Ge9Si [I-4m2, no. 119] ([001], [100] shear strain component = +2.4%) was studied in PET-MAD-S 1.6 (machine-learned potential), where its energy relative to the unstrained cell equals 1.858 meV/atom and its shear stress equals 1.107 GPa.
Within PBE+D3(BJ), PbGeCS [P3m1, no. 156] ((0001) in-plane biaxial strain of -1.5%, no out-of-plane cell relaxation) is found to have an energy relative to the unstrained cell of 7.379 meV/atom and a mean in-plane stress, positive in tension of -3.876 GPa.
Cd7S5Se2 [I-4m2] (+1.12% shear strain between [001] and [110]) was studied in PET-OMAD-S (machine-learned potential), where its energy relative to the unstrained cell equals 0.233 meV/atom and its shear stress equals 0.258 GPa.
SnSi4Ge5 [R3m, no. 160] (-2.25% (0001) biaxial strain) was studied in MACE-MPA-0 (machine-learned potential), where its energy relative to the unstrained cell equals 10.38 meV/atom and its mean in-plane stress, positive in tension equals -3.302 GPa.
Within WC, cubic SrNbO3 (-0.5% (001) biaxial strain) is found to have an energy relative to the unstrained cell of 0.777 meV/atom and a mean in-plane stress, positive in tension of -2.022 GPa.
Within DFT (r2SCAN), SiGe2N4 [P21/m] (+0.5% biaxial strain in the (001) plane) is found to have an energy relative to the unstrained cell of 0.634 meV/atom and a mean in-plane stress, positive in tension of 2.045 GPa.
Within DFT (r2SCAN), Y2Sc3N5 [C2/m] (+2% biaxial strain in the (100) plane) is found to have an energy relative to the unstrained cell of 12.75 meV/atom and a mean in-plane stress, positive in tension of 7.949 GPa.
Pb6SnSe7 [I4/mmm] (-1% uniaxial strain along [001]) was studied in MACE-MPA-0 (machine-learned potential), where its energy relative to the unstrained cell equals 0.910 meV/atom and its uniaxial stress, positive in tension equals -0.998 GPa.
Within SevenNet-l3i5 (machine-learned potential), MoCo2Al [Fm-3m, no. 225] (+1.5% [001] uniaxial strain) is found to have an energy relative to the unstrained cell of -0.563 meV/atom and a uniaxial stress, positive in tension of -0.990 GPa.
Hg2Zn4Se3Te3 [P3m1, no. 156] ([11-20], [0001] shear strain component = +4.5%) was studied in Stillinger-Weber (force field), where its energy relative to the unstrained cell equals 3.474 meV/atom and its shear stress equals 0.915 GPa.
Within MACE-MPA-0 (machine-learned potential), Bi3Sb [Pm] (+0.75% uniaxial strain along [001]) is found to have an energy relative to the unstrained cell of 0.263 meV/atom and a uniaxial stress, positive in tension of 0.300 GPa.
CoNiSi4 [P4/mmm, no. 123] ((001) in-plane biaxial strain of -4.5%, no out-of-plane cell relaxation) was studied in SevenNet-0 (machine-learned potential), where its energy relative to the unstrained cell equals 55.87 meV/atom and its mean in-plane stress, positive in tension equals -16.98 GPa.